DFT results

Q: What does PBEsol0 give for Cd2Zn4S3TeSe2 (Cm) (remark: doubtful: it includes the strain energy of another functional's geometry)?
A: The ΔE_mix vs. Cm Cd2Zn4S3Te3 and Cm Cd2Zn4S3Se3 is 15.27 meV per atom.